Calculated properties

Formula  Symmetry  Case  experimental value  Theory  Remark  Result
Cd3In2N8P2Zn  P1  -  -  r2SCAN  -  average bond length from Cd to its 4 closest atoms 2.235 Å
AuGeSb  P3m1  in the unit cell of AuGeAs  -  PBEsol  -  calculated band gap E_g 0.0 eV
O2PtRb2  Immm  -  -  r2SCAN  -  V/N 18 Å³/atom
Ra3Se4Sr  Cmmm  -  -  mBJ  -  calculated band gap E_g 3.1 eV
BaPdSi2  R-3m  -  -  r2SCAN  -  resistivity ρ at 300 K 34 μΩ-cm
zinc-blende GaSb  F-43m  +2.4% shear strain between [001] and [110]  unstrained GaSb (zincblende, F-43m): thermal conductivity 33 W/(m K) (298 K)  PET-OMAD-S (machine-learned potential)  -  lattice thermal conductivity (κ_xx + κ_yy + κ_zz)/3 at 300 K 26.82 W m-1 K-1; orientation-averaged phonon thermal conductivity at 300 K for isotopically pure material 27.43 W m-1 K-1
Ga2TeSe  R3m  +1.5% biaxial strain in the (0001) plane  -  HSE06+D3  -  V/N 29 Å³/atom
In3GaBi4S4  P1  -  -  HSE06+D3(BJ)  -  ΔE_f -0.4 eV atom⁻¹
Y3ZnNiCuAl3  P-6  -  -  MS2  -  density of states N(E) averaged over approximately E_F ± 0.2 eV 0.700 states/eV per atom
IO2PbSb  P2_1/m  -  -  r²SCAN+rVV10  doubtful  m_h* (harmonic average over directions) 1.166 m₀
GaIn3Sb4  P-4m2  -  -  r2SCAN  -  unit cell dimension a 4.557 Å; lattice parameter c 12.94 Å; mass density 5.569 g/cc; nearest-neighbor distance averaged over all atoms 2.779 Å
cotunnite (lead dichloride)  Pnma  at p = 2 GPa  -  PBEsol  without LO-TO splitting  highest-frequency Γ mode without LO–TO splitting 229 cm⁻¹
CaCsSb  P4/nmm  -  -  r2SCAN  -  mass density 3.720 g/cc; nearest-neighbor distance averaged over all atoms 3.445 Å; unit cell dimension a 5.457 Å; lattice parameter c 8.836 Å; mean Ca-site bond distance (CN = 4) 3.182 Å
Ga6N3PSb2  Cm  -  -  SevenNet-0 (machine-learned potential)  -  bulk modulus B_0 40 GPa
CoAuAgIn2  P3m1  -  -  MACE-MPA-0 (machine-learned potential)  -  G_Hill 25.30 GPa; E_VRH 68.43 GPa; elastic stiffness coefficient c11 109.9 GPa; elastic stiffness coefficient c12 69.71 GPa; elastic stiffness coefficient c13 48.96 GPa; elastic stiffness coefficient c33 141.1 GPa
ClHSZr  R3m  -  -  LDA  without LO-TO splitting  highest-frequency Γ mode without LO–TO splitting 1418 cm⁻¹
CaCdNi2  R-3m  -  -  PBEsol  -  calculated band gap E_g 0.0 eV
Al2AsGa2P3  P3m1  -  -  PBEsol  -  V/N 21 Å³/atom
MgHgO2  R-3m  at 12 GPa  -  HSE06  -  V/N 12 Å³/atom
Ir3Ga2Al  P4/mmm  +0.75% biaxial strain in the (001) plane  -  PBEsol  without LO-TO splitting  highest-frequency Γ mode without LO–TO splitting 365 cm⁻¹
AuLa3S6  P-1  -  -  PBE0  -  lowest optical-branch frequency at the BZ center (negative for an imaginary mode) 30.23 cm⁻¹
F2SeSr2  I4/mmm  -  -  HSE06  doubtful  electron band mass 0.31 m₀
InGa2P3  I-4m2  -2.4% biaxial strain in the (001) plane  -  HSE06  -  calculated band gap E_g 2.0 eV
2H-niobium disulphide  P6_3/mmc  uniaxial [11-20] strain of +2%  -  LDA  -  lowest optical-branch frequency at the BZ center (negative for an imaginary mode) 41.61 cm⁻¹
LuAlB2O6  R-3  -  -  DD-RSH-CAM  -  calculated minimum direct band gap 10.04 eV
Cs2AuAs  Cmcm  -1.5% biaxial strain in the (001) plane  -  r2SCAN  -  longest center-to-vertex distance in the Au coordination polyhedron 2.499 Å; strain component in the direction normal to (001) 1.666 %
Sb3AlN3P  P3m1  -  -  PBEsol  without LO-TO splitting  highest-frequency Γ mode without LO–TO splitting 637 cm⁻¹
BAl3SbAs3  P3m1  -  -  r2SCAN  -  mass density 4.096 g/cc; nearest-neighbor distance averaged over all atoms 2.361 Å; unit cell dimension a 3.941 Å; lattice parameter c 13.21 Å; mean B-site bond distance (CN = 4) 2.301 Å
CsMgAgSe2  Cmme  -  -  LDA  doubtful  m_h* (harmonic average over directions) 0.701 m₀
Cu3PtSr2  R-3m  -  -  r2SCAN  -  mass density 8.132 g/cc; nearest-neighbor distance averaged over all atoms 2.865 Å; unit cell dimension a 5.468 Å; lattice parameter c 13.27 Å; mean Cu-site bond distance (CN = 6) 2.728 Å
Li2TeSeO6F2  Cm  -  -  r²SCAN+D3(BJ)  -  average bond length from Te to its 4 closest atoms 1.814 Å
sodium hydroselenide (NaHSe)  I4mm  -  -  rev-vdW-DF2  -  calculated band gap E_g 1.9 eV